4H-SiC (P63mc), F on C's site next to Ti on Si's site, 4H polytype, charge -1, on the C site with 4 Si at 1.89 Å and the Si site with 4 C at 1.89 to 1.90 Å by DFT-r2SCAN (remark: such values missed their lab check) → initial-state C 1s core-level shift ΔE_B with respect to the perfect crystal for the atom at 2.4 Å from the defect centre -0.83 eV, initial-state C 1s core-level shift ΔE_B with respect to the perfect crystal for the atom at 2.5 Å from the defect centre -0.84 eV, initial-state C 1s core-level shift ΔE_B with respect to the perfect crystal for the atom at 2.9 Å from the defect centre -0.84 eV, carbon 1s initial-state core-level shift (CLS) in binding energy with respect to the pristine crystal, for the one atom with the lower value among 2 inequivalent types 3.0 Å from the center of the defect -0.41 eV, C 1s BE shift vs. defect-free bulk in the initial-state approximation (single atom 3.0 Å from the defect centre, higher-valued of 2 environments at this distance) -0.32 eV, initial-state C 1s core-level shift ΔE_B with respect to the perfect crystal for the atom at 3.2 Å from the defect centre -0.39 eV